{"formula": "non-crystalline In–Ga–Zn oxide with [In]:[Ga]:[Zn] = 2:1:1", "case": "O atom (bonded to 1 Ga and 2 Zn; 3.23 Å from the defect) at an O vacancy (charge 0; the missing O was bonded to 1 In, 1 Ga and 1 Zn; nearest metals Ga at 1.5 Å, In at 1.9 Å, Zn at 2.5 Å, Ga at 3.4 Å and Zn at 3.5 Å)", "xc": "LAK on r2SCAN geometries", "remark": "such values missed their lab check; a learned potential made the glass", "¹⁷O quadrupolar coupling constant C_Q [MHz]": 4.04}
{"formula": "amorphous InGaZnO4", "case": "O atom (bonded to 1 Ga and 2 Zn at 1.86 to 1.96 Å), defect-free, quenched sample 4", "xc": "LAK on r2SCAN geometries", "remark": "such values missed their lab check; a learned potential made the glass", "¹⁷O quadrupolar coupling constant C_Q [MHz]": 5.17}
{"formula": "amorphous In2O3", "case": "O atom (bonded to 3 In; 2.67 Å from the defect) at an O vacancy (charge +2; the missing O was bonded to 4 In; nearest metals In at 2.3 Å, In at 2.5 Å, In at 2.5 Å, In at 2.6 Å and In at 3.1 Å)", "xc": "LAK on r2SCAN geometries", "remark": "such values missed their lab check; a learned potential made the glass", "¹⁷O quadrupolar coupling constant C_Q [MHz]": 3.79}
{"formula": "amorphous ternary oxide containing indium and gallium in a mole ratio of 3 to 1", "case": "O atom (bonded to 4 In; 2.90 Å from the defect) at interstitial H (charge -1; as H on metal; nearest metals Ga at 1.5 Å, In at 2.3 Å, In at 2.5 Å, In at 3.3 Å and Ga at 3.4 Å)", "xc": "r2SCAN", "remark": "such values missed their lab check; a learned potential made the glass; usually not the lowest form at this charge; includes a lasting rearrangement of the glass", "¹⁷O quadrupolar coupling constant C_Q [MHz]": 1.93, "η_Q": 0.72}
{"formula": "non-crystalline In–Ga–Zn oxide with [In]:[Ga]:[Zn] = 2:1:2", "case": "O atom (bonded to 2 In, 1 Ga and 1 Zn; 2.27 Å from the defect) at interstitial H (charge +1; as a hydroxyl; nearest metals Ga at 2.3 Å, Zn at 2.4 Å, Ga at 2.5 Å, Ga at 2.9 Å and In at 3.3 Å)", "xc": "LAK on r2SCAN geometries", "remark": "such values missed their lab check; a learned potential made the glass; includes a lasting rearrangement of the glass", "¹⁷O quadrupolar coupling constant C_Q [MHz]": -2.19}
{"formula": "amorphous ternary oxide containing indium and gallium in a mole ratio of 1 to 2", "case": "O atom (bonded to 2 In and 1 Ga at 1.86 to 2.17 Å), defect-free, quenched sample 1", "xc": "r2SCAN with semicore states", "remark": "such values missed their lab check; a learned potential made the glass", "¹⁷O quadrupolar coupling constant C_Q [MHz]": 4.89}
{"formula": "amorphous Ga2O3", "case": "O atom (bonded to 3 Ga; 3.81 Å from the defect) at interstitial H (charge +1; as a hydroxyl; nearest metals Ga at 2.4 Å, Ga at 2.5 Å, Ga at 2.7 Å, Ga at 3.1 Å and Ga at 3.3 Å)", "xc": "LAK on r2SCAN geometries", "remark": "such values missed their lab check; a learned potential made the glass; includes a lasting rearrangement of the glass", "¹⁷O quadrupolar coupling constant C_Q [MHz]": 4.78}
{"formula": "amorphous Ga-Zn oxide (Ga:Zn = 5:1)", "case": "O atom (bonded to 2 Ga and 2 Zn at 1.86 to 2.14 Å), defect-free, quenched sample 1", "xc": "HSE06 on r2SCAN geometries", "remark": "such values missed their lab check; a learned potential made the glass", "¹⁷O quadrupolar coupling constant C_Q [MHz]": -2.24}
{"formula": "amorphous ternary oxide containing indium and zinc in a mole ratio of 1 to 3", "case": "O atom (bonded to 2 In and 2 Zn; 3.39 Å from the defect) at an O vacancy holding one H (charge -1; as H on metal; the missing O was bonded to 4 Zn; nearest metals Zn at 1.3 Å, Zn at 1.7 Å, Zn at 1.7 Å, Zn at 2.8 Å and In at 3.3 Å)", "xc": "r2SCAN", "remark": "such values missed their lab check; a learned potential made the glass; it may ionize in a larger cell; metals trap two of the electrons, and in HSE06 such forms are almost never as stable as charge +1; includes a lasting rearrangement of the glass", "¹⁷O quadrupolar coupling constant C_Q [MHz]": -1.38, "η_Q": 0.59}
{"formula": "amorphous In-Ga-Zn oxide (In:Ga:Zn = 5:1:3)", "case": "O atom (bonded to 3 In and 1 Zn at 2.07 to 2.34 Å), defect-free, quenched sample 2", "xc": "r2SCAN", "remark": "such values missed their lab check; a learned potential made the glass", "¹⁷O quadrupolar coupling constant C_Q [MHz]": 4.04, "η_Q": 0.14}
{"formula": "non-crystalline In–Ga–Zn oxide with [In]:[Ga]:[Zn] = 2:3:1", "case": "O atom (bonded to 2 In and 1 Ga; 3.20 Å from the defect) at interstitial H (charge -1; as H on metal; nearest metals Ga at 1.8 Å, In at 2.0 Å, Ga at 2.8 Å, Ga at 3.0 Å and Ga at 3.2 Å)", "xc": "HSE06 on r2SCAN geometries", "remark": "such values missed their lab check; a learned potential made the glass; usually not the lowest form at this charge", "¹⁷O quadrupolar coupling constant C_Q [MHz]": 5.42}
{"formula": "non-crystalline In–Ga–Zn oxide with [In]:[Ga]:[Zn] = 5:1:6", "case": "O atom (bonded to 2 In and 1 Zn; 3.36 Å from the defect) at interstitial H (charge -1; as a hydroxyl; nearest metals Zn at 2.3 Å, Zn at 2.4 Å, Zn at 2.8 Å, Zn at 2.8 Å and In at 2.8 Å)", "xc": "r2SCAN", "remark": "such values missed their lab check; a learned potential made the glass; it may ionize in a larger cell; metals trap two of the electrons, and in HSE06 such forms are almost never as stable as charge +1; includes a lasting rearrangement of the glass", "¹⁷O quadrupolar coupling constant C_Q [MHz]": -5.20, "η_Q": 0.76}
{"formula": "non-crystalline In–Ga–Zn oxide with [In]:[Ga]:[Zn] = 3:1:1", "case": "O atom (bonded to 2 In and 1 Zn; 2.73 Å from the defect) at an O vacancy holding one H (charge +1; as H on metal; the missing O was bonded to 2 In and 2 Zn; nearest metals Zn at 2.0 Å, In at 2.1 Å, In at 2.4 Å, Zn at 2.6 Å and Zn at 3.1 Å)", "xc": "LAK on r2SCAN geometries", "remark": "such values missed their lab check; a learned potential made the glass", "¹⁷O quadrupolar coupling constant C_Q [MHz]": -2.96}
{"formula": "non-crystalline In–Ga–Zn oxide with [In]:[Ga]:[Zn] = 2:2:1", "case": "O atom (bonded to 1 In and 2 Ga at 1.88 to 2.19 Å), defect-free, quenched sample 6", "xc": "LAK on r2SCAN geometries", "remark": "such values missed their lab check; a learned potential made the glass", "¹⁷O quadrupolar coupling constant C_Q [MHz]": 3.33}
{"formula": "non-crystalline In–Ga–Zn oxide with [In]:[Ga]:[Zn] = 1:3:2", "case": "O atom (bonded to 1 In, 1 Ga and 1 Zn; 3.38 Å from the defect) at an O vacancy (charge +2; the missing O was bonded to 2 In, 1 Ga and 1 Zn; nearest metals Ga at 2.1 Å, In at 2.3 Å, Zn at 2.5 Å, In at 2.7 Å and Ga at 3.6 Å)", "xc": "LAK on r2SCAN geometries", "remark": "such values missed their lab check; a learned potential made the glass; includes a lasting rearrangement of the glass", "¹⁷O quadrupolar coupling constant C_Q [MHz]": 5.19}
{"formula": "amorphous In-Ga-Zn oxide (In:Ga:Zn = 1:4:1)", "case": "O atom (bonded to 2 Ga and 1 Zn; 2.36 Å from the defect) at an O vacancy holding one H (charge -1; as H on metal; the missing O was bonded to 3 Ga; nearest metals Ga at 1.5 Å, Ga at 1.6 Å, Ga at 2.1 Å, Ga at 2.7 Å and Ga at 3.4 Å)", "xc": "LAK on r2SCAN geometries", "remark": "such values missed their lab check; a learned potential made the glass; metals trap two of the electrons, and in HSE06 such forms are almost never as stable as charge +1", "¹⁷O quadrupolar coupling constant C_Q [MHz]": 4.66}
{"formula": "amorphous In-Zn oxide (In:Zn = 1:1)", "case": "O atom (bonded to 1 In and 3 Zn at 1.96 to 2.17 Å), defect-free, quenched sample 2", "xc": "r2SCAN", "remark": "such values missed their lab check; a learned potential made the glass; the sign means little, as η is near 1", "¹⁷O quadrupolar coupling constant C_Q [MHz]": 2.16, "η_Q": 0.99}
{"formula": "non-crystalline In–Ga–Zn oxide with [In]:[Ga]:[Zn] = 1:2:1", "case": "O atom (bonded to 2 Ga and 1 Zn; 2.70 Å from the defect) at an O vacancy (charge +2; the missing O was bonded to 1 In and 2 Ga; nearest metals In at 1.8 Å, Ga at 2.1 Å, Ga at 2.9 Å, Zn at 3.2 Å and Ga at 3.3 Å)", "xc": "HSE06 on r2SCAN geometries", "remark": "such values missed their lab check; a learned potential made the glass", "¹⁷O quadrupolar coupling constant C_Q [MHz]": 5.49}
{"formula": "non-crystalline In–Ga–Zn oxide with [In]:[Ga]:[Zn] = 1:3:6", "case": "O atom (neighbours Ga at 1.82 Å (which has 4 O), Zn at 1.87 Å (4 O), Zn at 1.90 Å (4 O); 2.68 Å from the defect) at interstitial H (charge -1; as H on metal; nearest metals Zn at 1.6 Å, Zn at 1.6 Å, In at 2.7 Å, Zn at 3.1 Å and Zn at 3.2 Å)", "xc": "LAK on r2SCAN geometries", "remark": "such values missed their lab check; a learned potential made the glass; usually not the lowest form at this charge; includes a lasting rearrangement of the glass", "¹⁷O quadrupolar coupling constant C_Q [MHz]": 4.37, "η_Q": 0.33}
{"formula": "amorphous In-Ga oxide (In:Ga = 2:1)", "case": "O atom (bonded to 2 In and 2 Ga; 3.53 Å from the defect) at interstitial H (charge +1; as a hydroxyl; nearest metals Ga at 2.5 Å, Ga at 2.6 Å, Ga at 2.6 Å, In at 2.8 Å and In at 2.9 Å)", "xc": "HSE06 on r2SCAN geometries", "remark": "such values missed their lab check; a learned potential made the glass", "¹⁷O quadrupolar coupling constant C_Q [MHz]": 2.54}
{"formula": "amorphous ternary oxide containing gallium and zinc in a mole ratio of 1 to 2", "case": "O atom (neighbours Ga at 1.87 Å (which has 4 O), Zn at 1.97 Å (4 O), Zn at 2.02 Å (4 O), Zn at 2.05 Å (4 O); 3.07 Å from the defect) at an O vacancy holding one H (charge +1; as H on metal; the missing O was bonded to 4 Zn; nearest metals Zn at 1.8 Å, Zn at 2.0 Å, Zn at 2.5 Å, Zn at 3.0 Å and Ga at 3.0 Å)", "xc": "LAK on r2SCAN geometries", "remark": "such values missed their lab check; a learned potential made the glass", "¹⁷O quadrupolar coupling constant C_Q [MHz]": 1.88, "η_Q": 0.29}
{"formula": "non-crystalline In–Ga–Zn oxide with [In]:[Ga]:[Zn] = 3:1:2", "case": "O atom (neighbours In at 2.12 Å (which has 4 O), In at 2.17 Å (5 O), Zn at 2.18 Å (4 O), In at 2.22 Å (5 O); 2.54 Å from the defect) at interstitial H (charge -1; as H on metal; nearest metals Zn at 1.8 Å, In at 1.8 Å, Ga at 2.3 Å, Zn at 2.6 Å and In at 3.5 Å)", "xc": "HSE06 on r2SCAN geometries", "remark": "such values missed their lab check; a learned potential made the glass; usually not the lowest form at this charge", "¹⁷O quadrupolar coupling constant C_Q [MHz]": -3.29, "η_Q": 0.27}
{"formula": "amorphous In-Ga-Zn oxide (In:Ga:Zn = 1:1:2)", "case": "O atom (bonded to 2 In, 1 Ga and 1 Zn; 3.05 Å from the defect) at an O vacancy holding two H (charge +2; as one H on metal and a hydroxyl; the missing O was bonded to 1 In, 1 Ga and 2 Zn; nearest metals In at 2.0 Å, Zn at 2.2 Å, Zn at 2.4 Å, Ga at 2.6 Å and Zn at 3.5 Å)", "xc": "HSE06 on r2SCAN geometries", "remark": "such values missed their lab check; a learned potential made the glass; includes a lasting rearrangement of the glass", "¹⁷O quadrupolar coupling constant C_Q [MHz]": -4.02}
{"formula": "amorphous Ga-Zn oxide (Ga:Zn = 1:5)", "case": "O atom (bonded to 1 Ga and 2 Zn; 2.90 Å from the defect) at an O vacancy (charge +2; the missing O was bonded to 4 Zn; nearest metals Zn at 1.9 Å, Zn at 2.4 Å, Zn at 2.7 Å, Zn at 2.8 Å and Ga at 3.1 Å)", "xc": "HSE06 on r2SCAN geometries", "remark": "such values missed their lab check; a learned potential made the glass; includes a lasting rearrangement of the glass", "¹⁷O quadrupolar coupling constant C_Q [MHz]": 4.77}